Computed values

Q: What does HSE06 on r2SCAN+rVV10 geometries give for a 5-layer stack of InSe in AbbA BccB AbbA CaaC AbbA stacking (sites lettered from the bottom, anions in capitals) (remark: not checked against measurements)?
A: The CBM at Γ vs. vacuum (top surface) is -4.451 eV, the layer 1 character of the conduction-band minimum (bottom layer = 1) is 14 %, the layer 2 character of the conduction-band minimum (bottom layer = 1) is 25 %, the layer 3 character of the conduction-band minimum (bottom layer = 1) is 27 %, the layer 4 character of the conduction-band minimum (bottom layer = 1) is 21 % and the layer 5 character of the conduction-band minimum (bottom layer = 1) is 12 %.